Crystal; Space group; Theory; Remark; ΔE_mix vs. Pnma CaHfTe3 and Pnma CaZrTe3 [meV per atom]
Ca4Hf3ZrTe12; P-1; hybrid DFT (HSE06); doubtful: it includes the strain energy of another functional's geometry; -0.164